Calculated properties

At the DFT (r2SCAN) level, Hf3GeN2 (P63/mmc) shows a modulus of elasticity in shear of 112 GPa and a modulus of elasticity of 284 GPa.
At the DFT (r2SCAN) level, Lu2Mo4O15 (P21/c) shows a modulus of elasticity in shear of 32 GPa and a modulus of elasticity of 79 GPa.
At the DFT (r2SCAN) level, CuMnVO4 (Cmcm) shows a modulus of elasticity in shear of 42 GPa and a modulus of elasticity of 114 GPa.
According to DFT (r2SCAN), NiAs-type TiSb (P63/mmc) has a modulus of elasticity in shear of 47 GPa and a modulus of elasticity of 120 GPa.
At the r2SCAN+U level, FeIrO4 (Cmmm) shows a modulus of elasticity in shear of 98 GPa and a modulus of elasticity of 257 GPa.
At the DFT (r2SCAN) level, VMnCoGa (F-43m) shows a modulus of elasticity in shear of 88 GPa and a modulus of elasticity of 199 GPa.
At the r2SCAN+rVV10 level, Na3Sr3GaP4 (P63mc) shows a modulus of elasticity in shear of 27 GPa and a modulus of elasticity of 66 GPa.
According to r2SCAN+rVV10, Rh3Pd2 (R-3m) has a modulus of elasticity in shear of 105 GPa and a modulus of elasticity of 277 GPa.
According to DFT (r2SCAN), Cs3Mo2O7Br (P63/mmc) has a modulus of elasticity in shear of 11 GPa and a modulus of elasticity of 29 GPa.
According to DFT (r2SCAN), Li3MgAu2 (P-3m1) has a modulus of elasticity in shear of 17 GPa and a modulus of elasticity of 46 GPa.
According to DFT (r2SCAN), YHg (Pm-3m) has a modulus of elasticity in shear of 31 GPa and a modulus of elasticity of 82 GPa.
At the DFT (r2SCAN) level, Tl3MnO6 (R-3) shows a modulus of elasticity in shear of 33 GPa and a modulus of elasticity of 92 GPa.
At the r2SCAN+U level, Li2CoO2 (P-3m1) shows a modulus of elasticity in shear of 64 GPa and a modulus of elasticity of 164 GPa.
At the DFT (r2SCAN) level, Ta2VC3 (C2/m) shows a modulus of elasticity in shear of 220 GPa and a modulus of elasticity of 528 GPa.
At the DFT (r2SCAN) level, Y3Ag (Pnma) shows a modulus of elasticity in shear of 23 GPa and a modulus of elasticity of 58 GPa.
At the r2SCAN+rVV10 level, Cs2NaTbCl6 (Fm-3m) shows a modulus of elasticity in shear of 14 GPa and a modulus of elasticity of 36 GPa.